DFT results

Au6InSb (P-6m2) was studied in DFT (LDA), where its energy of formation equals -0.04 eV per atom.
Within hybrid DFT (HSE06), Ga4HgSb4Te (R3m, No. 160) is found to have an energy of formation of -0.25 eV per atom.
Within DFT (LDA), InIrY4 (F-43m, No. 216) (remark: doubtful: it includes the strain energy of another functional's geometry) is found to have an energy of formation of -0.58 eV per atom.
Within DFT (PBEsol), rock-salt ThC (Fm-3m, No. 225) is found to have an energy of formation of -0.28 eV per atom. When ThC (Fm-3m) is measured, the formation enthalpy is -29.6 kcal/mol (298.15 K, combustion calorimetry).